We ran r²SCAN on HSE06 geometries on a silver substitutional on gallium in zinc-blende GaAs (charge -1, spin 1/2, about C1 symmetry, nucleus: As with 3 Ga at 2.42 to 2.44 Å and 1 Ag at 2.55 Å, with the most spin) (remark: sensitive to the k-mesh) and found that its net spin on the atom (in its Voronoi cell) is 0.255 electrons.
We ran DD-PBE0 on HSE06 geometries on a ruthenium substitutional on aluminum in w-AlN (charge 0, spin 1/2, about C1 symmetry, nucleus: Ru with 4 N at 2.01 to 2.10 Å, part of the defect and with the most spin) and found that its net spin on the atom (in its Voronoi cell) is 0.695 electrons.
When a defect pair of an oxygen-site vacancy and a zinc substitutional on tin in cassiterite (SnO₂) (charge +1, spin 1/2, about Cs symmetry, nucleus: Sn with 6 O at 2.01 to 2.08 Å, 4.72 Å from the atom with the most spin) is calculated with r²SCAN on HSE06 geometries, the net spin on the atom (in its Voronoi cell) is -0.001 electrons.
We ran DD-PBE0 on HSE06 geometries on vanadium (V, which isn't a vacancy) on In's site in bixbyite In2O3 (Ia-3) (charge +1, spin 1/2, on the In site with 6 O at a mean 2.19 Å, about C2 symmetry, nucleus: In with 6 O at 2.13 to 2.26 Å, 3.35 Å from the atom with the most spin, mean of 2 alike) and found that its net spin on the atom (in its Voronoi cell) is 0.005 electrons.
When a beryllium substitutional on carbon in 4H-SiC (4H polytype, charge -1, spin 1/2, on the quasi-cubic site of C, about Cs symmetry, nucleus: Si with 4 C at 1.86 to 1.90 Å, 4.81 Å from the atom with the most spin, mean of 2 alike) is calculated with DD-PBE0 on HSE06 geometries, the net spin on the atom (in its Voronoi cell) is 0.006 electrons.
When a defect pair of a phosphorus substitutional on silicon and a fluorine substitutional on oxygen in zircon (ZrSiO₄) (charge -1, spin 1/2, about C1 symmetry, nucleus: P with 3 O at 1.62 to 1.65 Å, part of the defect, 3.06 Å from the atom with the most spin) is calculated with DD-PBE0 on HSE06 geometries (remark: this charge is never the stable one), the net spin on the atom (in its Voronoi cell) is 0.041 electrons.
We ran PBEsol on HSE06 geometries on a lanthanum substitutional on hafnium in HfSiO₄ (I4₁/amd, #141) (charge +1, spin 1, about C1 symmetry, nucleus: Hf with 8 O at 2.04 to 2.29 Å, 2.08 Å from the atom with the most spin, mean of 2 alike) (remark: the defect's images may have set the spin's place) and found that its net spin on the atom (in its Voronoi cell) is -0.008 electrons.
When a defect pair of a tantalum substitutional on zirconium and a chlorine substitutional on oxygen in monoclinic ZrO₂ (P2₁/c, #14) (charge -1, spin 1/2, on the O site with 3 Zr at a mean 2.09 Å, about C1 symmetry, nucleus: Cl with 1 Ta at 2.39 Å, 2 Zr at 2.45 to 2.60 Å and 3 O at 2.62 to 2.73 Å, part of the defect, 2.39 Å from the atom with the most spin) is calculated with DD-PBE0 on HSE06 geometries (remark: this charge is never the stable one), the net spin on the atom (in its Voronoi cell) is 0.028 electrons.
When a defect pair of a tin substitutional on hafnium and a silicon substitutional on hafnium in monoclinic HfO₂ (P2₁/c, #14) (charge +1, spin 1/2, about C1 symmetry, nucleus: Sn with 6 O at 1.99 to 2.11 Å, part of the defect, 4.86 Å from the atom with the most spin) is calculated with r²SCAN on HSE06 geometries, the net spin on the atom (in its Voronoi cell) is 0.000 electrons.
We ran r²SCAN on HSE06 geometries on a tungsten substitutional on hafnium in HfZrO₄ (Pc, #7) (polar orthorhombic phase, Hf and Zr in alternate (001) planes, charge -1, spin 3/2, about C1 symmetry, nucleus: O with 2 Zr at 2.01 to 2.14 Å and 1 W at 2.06 Å, 2.06 Å from the atom with the most spin) and found that its net spin on the atom (in its Voronoi cell) is 0.109 electrons.
We ran HSE06 hybrid DFT on Ag on Zn's site next to Li on Zn's site in wurtzite ZnO (P63mc) (charge 0, spin 1, about Cs symmetry, nucleus: Ag with 4 O at 2.10 to 2.12 Å, part of the defect and with the most spin) and found that its net spin on the atom (in its Voronoi cell) is 0.590 electrons, its net s spin on the atom (in its PAW sphere) is -0.015 electrons, its net p spin on the atom (in its PAW sphere) is 0.014 electrons, its net d spin on the atom (in its PAW sphere) is 0.568 electrons and its net f spin on the atom (in its PAW sphere) is 0.001 electrons.
We ran PBEsol on HSE06 geometries on Si on Ga's site next to interstitial N in wurtzite GaN (P63mc) (charge +1, spin 1/2, about Cs symmetry, nucleus: Si with 4 N at 1.69 to 1.78 Å, part of the defect, 2.61 Å from the atom with the most spin) and found that its net spin on the atom (in its Voronoi cell) is 0.031 electrons.
When a defect pair of a sulfur substitutional on phosphorus and an oxygen substitutional on phosphorus in zinc-blende InP (charge +1, spin 1/2, about Cs symmetry, nucleus: In with 1 O at 2.30 Å and 3 P at 2.57 to 2.59 Å, 3.74 Å from the atom with the most spin, mean of 2 alike) is calculated with DD-PBE0 on HSE06 geometries (remark: this charge is never the stable one), the net spin on the atom (in its Voronoi cell) is 0.070 electrons.
When a defect pair of a substitutional sulfur atom and a substitutional aluminum atom in α-Ge (at the measured lattice, charge 0, spin 1/2, about C3v symmetry, nucleus: Ge with 4 Ge at 2.45 Å, 3.92 Å from the atom with the most spin, mean of 6 alike) is calculated with DD-PBE0 on HSE06 geometries (remark: the cell is far too small for this state; sensitive to the k-mesh), the net spin on the atom (in its Voronoi cell) is 0.015 electrons.
We ran HSE06 hybrid DFT on Au on Si's site next to interstitial Cr in diamond cubic Si (Fd-3m) (charge -1, spin 2, about Cs symmetry, nucleus: Si with 4 Si at 2.36 Å, 6.08 Å from the atom with the most spin, mean of 2 alike) (remark: sensitive to the k-mesh) and found that its net spin on the atom (in its Voronoi cell) is -0.023 electrons, its net s spin on the atom (in its PAW sphere) is -0.003 electrons, its net p spin on the atom (in its PAW sphere) is -0.009 electrons and its net d spin on the atom (in its PAW sphere) is -0.001 electrons.
When a defect pair of interstitial hydrogen and an oxygen-site vacancy in A-type La₂O₃ (charge -3, spin 1, on the O site with 4 La at a mean 2.39 Å, about C3v symmetry, nucleus: La with 1 H at 2.29 Å and 6 O at 2.39 to 3.01 Å, with the most spin, mean of 3 alike) is calculated with DD-PBE0 on HSE06 geometries (remark: not fully relaxed), the net spin on the atom (in its Voronoi cell) is 0.215 electrons.